DFT results

## Pt [Fm-3m], freestanding 1.01-nm-diameter nanowire oriented along the [100] direction, periodic cell of 21 atoms, current parallel to the wire, at 300 K
PBEsol + non-self-consistent spin-orbit coupling results
remark: not checked against measurements
ballistic conductance (Fermi level shifted by -0.2 eV): 7.35 G₀
ballistic conductance (Fermi level shifted by -0.1 eV): 8.06 G₀
ballistic conductance (Fermi level shifted by +0.1 eV): 9.04 G₀
ballistic conductance (Fermi level shifted by +0.2 eV): 7.81 G₀

## amorphous SiO2 with 4.1 OH per nm², band of the rock of CH3 bonded to Si (the highest in wavenumber of 3 such; 2 modes per cell) at the reacting site after the step O-H* + O-SiMe2(NMe2)* → (O)2SiMe2* + HNMe2 (earlier: SiMe2(NMe2)2 binds at O-H and loses NMe2 as HNMe2), 1.5 nm² cell
r2SCAN+rVV10 results
remark: such values missed their lab check in r2SCAN+rVV10; one small patch, and a learned potential made the glass; the product may have lower forms
harmonic wavenumber of the band's lowest mode: 872 cm-1
harmonic wavenumber of the band's highest mode: 877 cm-1

## diamond cubic Si [Fd-3m], Sn–Zn defect pair (Sn_Si–Zn_Si), charge -1, spin 1/2, about C3v symmetry, nucleus: Si with 1 Zn at 2.33 Å and 3 Si at 2.33 to 2.35 Å, 3.83 Å from the atom with the most spin, mean of 3 alike
HSE06 hybrid DFT results
remark: the isotropic part lacks core polarization
principal ²⁹Si hyperfine value (smallest in size): -4.52 MHz
principal ²⁹Si hyperfine value (middle in size): -4.93 MHz
principal ²⁹Si hyperfine value (largest in size): -14.7 MHz

## amorphous InGaZnO4 of low density (5.53 g/cm³), H atom (neighbours Ga at 1.69 Å (which has 3 O), In at 1.92 Å (4 O); nearest O at 2.68 and 2.74 Å) at an O vacancy holding one H (charge -1; as H on metal; the missing O was bonded to 3 In and 1 Ga; nearest metals Zn at 1.4 Å, In at 1.8 Å, In at 2.3 Å, Ga at 3.0 Å and Ga at 3.5 Å)
LAK on r2SCAN geometries results
remark: such values missed their lab check, which had only other elements; a learned potential made the glass; metals trap two of the electrons, and in HSE06 such forms are almost never as stable as charge +1; includes a lasting rearrangement of the glass
quadrupole coupling C_Q of ²H: 0.064 MHz
field-gradient asymmetry η: 0.36

## tetragonal (P42/nmc) Hf0.5Zr0.5O2 with Sr on 3.12% of the cation sites and compensating vacancies on 1.56% of the O sites, clamped to the polar phase's (001) plane at -1% biaxial strain, in its own lowest orientation, one quasi-random Zr16Hf15SrO63 cell
r2SCAN+rVV10 results
remark: not checked against measurements
shortest edge of the pseudocubic cell: 4.996 Å
middle edge of the pseudocubic cell: 5.106 Å
longest edge of the pseudocubic cell: 5.209 Å

## missing oxygen atom in amorphous In-Ga oxide with an In-to-Ga atomic ratio of 1:5, no. of sampled sites that can trap electrons: 32, Fermi level position: CBM
r2SCAN meta-GGA results
remark: a learned potential made the glass; not checked against measurements
share of sites whose stable charge is +2: 69 %
share of sites whose stable charge is 0: 31 %

## ordered Hf0.5Zr0.5O2 [Pc], H interstitial (H_i), polar orthorhombic polymorph, Hf/Zr ordered in alternate (001) layers, net charge +1, local symmetry C1
RPBE at r2SCAN's lattice results
bond length H-O (at the defect): 0.980 Å
distance H···O (to the nearest acceptor that the defect's H faces): 1.968 Å

## (2×1)-reconstructed Si0.5Ge0.5(100) surface with every dimer atom capped by a single H, after adsorbing 6.5 × 10¹⁴ O atoms/cm², reaction 1/2 O2(g) → O(surface), surface unit cell of 1.23 nm²
HSE06//r2SCAN+rVV10 results
remark: r2SCAN+rVV10 missed its lab check on metals; a rebuilt layer, which a real surface needn't reach; one random arrangement of the alloy
mean reaction energy (from zero up to this coverage): -3.64 eV
mean reaction energy (from 3.3 per nm² up to this coverage): -3.63 eV

## fcc Cu Σ5(001) twist GB with Cl solute, substitutional at Cu site, 1.56 solute atoms/nm²
r2SCAN meta-GGA results
shortest Cl-Cu distance: 2.32 Å
Bader charge of the Cl solute: -0.60 e
expansion normal to the boundary, relative to the clean one: 0.09 Å

## amorphous HfO2 with 6.7 OH per nm², H2 adsorbed on a full inhibitor layer of bis(dimethylamino)dimethylsilane (bound by SiMe2(NMe2)2 + H* → SiC4H12N* + C2H7N; 1.7 per nm²), 1.19 nm² cell
transition-state theory on rev-vdW-DF2//r2SCAN+rVV10 results
remark: r2SCAN+rVV10 missed its lab check on layers' densities and losses; one patch of a glass that a learned potential made
log10 of the rate constant of molecular desorption in s⁻¹ (150 °C): 12.2
log10 of the rate constant of molecular desorption in s⁻¹ (250 °C): 12.2
log10 of the rate constant of molecular desorption in s⁻¹ (350 °C): 12.2
log10 of the rate constant of molecular desorption in s⁻¹ (450 °C): 12.1

## Si36O75H6 model of amorphous SiO2 with a 1:6 OH-to-Si ratio, one N2 molecule, at the bottleneck of one cell, in a ring of 7 Si and 7 O atoms, centered 2.06 Å from the nearest atom of the unperturbed glass, shortest contact N–H 2.26 Å
r2SCAN+rVV10 results
remark: the glass is a bond-switching model
length of the hop over the barrier: 6.3 Å
largest net move of an atom of the glass in the hop over the barrier: 0.4 Å
barrier of that single hop from its shallower side (at coarser settings): 1.24 eV
barrier of that single hop from its deeper side (at coarser settings): 1.74 eV

## AlCl3 over fluorinated β-Ga2O3(010) bearing F at 2.9 nm⁻² in terminal and 8.7 nm⁻² in bridging sites, undissociated, 0.73 molecules/nm²
ωB97M-V//r2SCAN+rVV10 results
remark: not checked against measurements; the surface is metastable, as it has a lower form
adsorption energy (against half a free Al2Cl6 molecule): -1.79 eV

## the reaction NH* + O* → OH* + N* on Si-terminated IrSi(011) (axes b < a < c)
harmonic transition-state theory on RPBE//rev-vdW-DF2 results
log10 of the forward rate constant in s⁻¹ (200 °C, per site at unit coverages): 12.5
log10 of the forward rate constant in s⁻¹ (300 °C, per site at unit coverages): 12.6
log10 of the forward rate constant in s⁻¹ (400 °C, per site at unit coverages): 12.6
log10 of the backward rate constant in s⁻¹ (300 °C, per site at unit coverages): 8.3

## pair of neutral Li and Tl atoms in vacuum, lowest potential curve found, separated-atom asymptote set to zero
scalar-relativistic MP2 results
remark: not checked against measurements; lacks spin-orbit coupling, which matters here
interaction energy (0.7 Å apart): 152.9 eV
interaction energy (0.8 Å apart): 97.69 eV
interaction energy (0.9 Å apart): 63.13 eV
interaction energy (1 Å apart): 41.40 eV
interaction energy (1.1 Å apart): 27.65 eV
interaction energy (1.2 Å apart): 18.78 eV

## gas-phase reaction Cu(OH) → Cu + OH
ωB97M(2)//PBE0-D3(BJ) results
remark: not checked against measurements
bond dissociation enthalpy at 298 K: 318.8 kJ/mol

## interstitial O in a non-crystalline In-Ga-Zn mixed oxide (In:Ga:Zn = 1:4:1 by moles of metal), site geometry at q = 0: peroxide, O(1)–Ga 1.92, 1.95 Å, O(2)–Ga 2.03 Å, O(2)–Zn 2.06 Å
HSE06 hybrid DFT results
remark: a learned potential made the glass; not checked against measurements, and a related check on crystals missed; a single hole may be bound too weakly; one site in one model
effective correlation energy U: -0.61 eV

## pair of neutral Cl and Ti atoms in vacuum, lowest potential curve found, separated-atom asymptote set to zero
scalar-relativistic ωB97M-V results
remark: not checked against measurements
interaction energy (1.8 Å apart): -2.117 eV
interaction energy (2 Å apart): -3.719 eV

## amorphous In-Ga oxide (In:Ga = 1:1), Ga atom (bonded to 5 O; 3.93 Å from the defect) at interstitial H (charge -1; as a hydroxyl; nearest metals Ga at 2.4 Å, In at 2.6 Å, In at 2.7 Å, Ga at 2.8 Å and Ga at 2.9 Å)
r2SCAN meta-GGA results
remark: such values missed their lab check; a learned potential made the glass; the structure isn't a minimum in HSE06; metals trap two of the electrons, and in HSE06 such forms are almost never as stable as charge +1; includes a lasting rearrangement of the glass
quadrupole coupling C_Q of ⁷¹Ga: -11.3 MHz
field-gradient asymmetry η: 0.88

## a-Si3N4 slab terminated by NH2 (4.3 nm⁻²) and NH (4.3 nm⁻²), reaction Ru(tmm)(CO)3 → Ru(tmm)(CO)2* + CO (Ru(tmm)(CO)3 = tricarbonyl(trimethylenemethane)ruthenium) at a full inhibitor layer of benzenethiol (bound by PhSH + NH2* → C6H5S* + NH3; 3.4 per nm²), surface cell area 1.16 nm², p = 10 Pa
transition-state theory on r2SCAN+rVV10 results
remark: not checked against measurements; a higher saddle may lie on the way; from a constrained structure, not a true saddle; its edge-sharing tetrahedra may be unusually reactive; one patch of a glass that a learned potential made; the slab has a lower form; with estimated vibrations
Arrhenius activation energy of the reaction from the adsorbed state (250 °C): 3.07 eV
log10 of the prefactor of the reaction from the adsorbed state in s⁻¹ (250 °C): 13.5
log10 of the rate constant of the reaction from the adsorbed state in s⁻¹ (250 °C): -16.1
log10 of the reverse rate constant in s⁻¹ (250 °C): 11.3
log10 of the reaction probability per collision (250 °C): -29.9

## anatase polymorph of TiO2 with 1 O-site vacancy and substitution of 1 Ti by Be per 16 formula units, most stable configuration found, fully relaxed cell, P1 symmetry, ideal anatase axes with a ≤ b
PBEsol on r2SCAN+rVV10 geometries results
remark: not checked against measurements
mean Born effective charge of O along a: -3.12 e
mean Born effective charge of O along b: -3.02 e
mean Born effective charge of O along c: -2.71 e

## cleavage of the ReOF–F bond in gas-phase ReOF2
PBE0-D3(BJ)//ωB97X-D3(BJ) results
remark: not checked against measurements
bond dissociation energy at 0 K: 5.39 eV

## Mg-doped tetragonal (P42/nmc) Hf0.5Zr0.5O2 with Mg on 6.25% of cation sites and compensating vacancies on 3.12% of O sites, stress-free, Hf15Zr15Mg2O62 SQS supercell, one configuration
r2SCAN+rVV10 results
remark: the tetragonal cell is distorted, and is tetragonal only on average
mean Born effective charge of Mg: 2.25 e
mean Born effective charge of Hf: 5.20 e
mean Born effective charge of Zr: 5.32 e
mean Born effective charge of O: -2.62 e

## CuAu-type In0.5Ga0.5As, P–vacancy defect pair (P_As–v_As), ordered alloy, lowest-energy configuration along the migration path
r2SCAN meta-GGA results
remark: a rival form or path lies close; not checked against measurements
relaxation volume (charge +1, Fermi level at the valence band top): -14.1 Å³
relaxation volume (charge +1, Fermi level at the conduction band bottom): 1.3 Å³

## SiCl4 adsorbed on Mo(321)
detailed balance with unit sticking on r2SCAN+rVV10//rev-vdW-DF2 results
remark: the same calculation in rev-vdW-DF2 missed its lab check on binding energies; some starts fell apart, so it may be short-lived
log10 of the desorption rate constant in s⁻¹ (200 °C): 6.6
log10 of the desorption rate constant in s⁻¹ (300 °C): 8.1
log10 of the desorption rate constant in s⁻¹ (400 °C): 9.1

## the 180° domain wall on (010) in polar orthorhombic (Pca21) ZrO2, with the tetragonal pattern reversed and the polar layers in register, which is locally Pbca, strained across the polar axis by 0% along a and -1.5% along b
HSE06 on r2SCAN+rVV10 geometries results
remark: not checked against measurements
calculated band gap (of a single domain, on the supercell's k-mesh): 5.50 eV
calculated band gap (with the walls, on the supercell's k-mesh): 5.45 eV
valence band edge relative to a single domain's: 0.00 eV
conduction band edge relative to a single domain's: -0.05 eV

## dissociative electron ionisation of an isolated MoO(NH2) molecule giving neutral Mo(NH2), O⁺ and 2 outgoing electrons
r2SCAN-D4//ωB97X-D3(BJ) results
remark: not checked against measurements; a structure keeps a stray imaginary mode
thermochemical threshold energy at 0 K: 20.32 eV

## post-reactive complex for HfCl4 + Al(CH3)3 → Hf(CH3)Cl3 + Al(CH3)2Cl (ligand exchange, gas phase), multiplicity = 1
PW6B95-D3(BJ)//ωB97X-D3(BJ) results
remark: not checked against measurements
enthalpy at 298 K relative to the separated reactants: -79.2 kJ/mol

## gas-phase dissociative ionization e⁻ + SiMe2(nBu) → SiMe2 + nBu⁺ (rearranged) + 2 e⁻
ωB97M-V//ωB97X-D3(BJ) results
remark: not checked against measurements
thermochemical threshold energy at 0 K: 9.37 eV

## the gas-phase dissociation MgCl(SMe)⁻ → Mg(SMe) + Cl⁻
ωB97M-V//ωB97X-D3(BJ) results
remark: not checked against measurements
dissociation energy at 0 K: 2.12 eV

## the gas-phase dissociative electron attachment e⁻ + SnMe2Et → SnMeEt + CH3⁻
ωB97M-V//ωB97X-D3(BJ) results
remark: not checked against measurements
thermochemical threshold energy at 0 K: 1.63 eV

## the gas-phase dissociative electron attachment e⁻ + SiCl3(NH3) → SiCl2(NH3)⁻ (as loosely held pieces) + Cl
ωB97M-V//ωB97X-D3(BJ) results
remark: not checked against measurements
thermochemical threshold energy at 0 K: 1.71 eV

## reaction Al(N(CH3)2)3I* → Al(N(CH3)2)2I* + N(CH3)2* on Al-terminated θ-CuAl2(001)
rev-vdW-DF2 results
remark: DFT didn't follow the whole path
Al-N distance in the transition state (breaking bond): 2.00 Å
magnitude of the transition state's imaginary frequency (rigid slab): 7 cm-1
net Bader charge on the adsorbate in the transition state: -1.03 e
zero-point correction to the forward barrier: -0.03 eV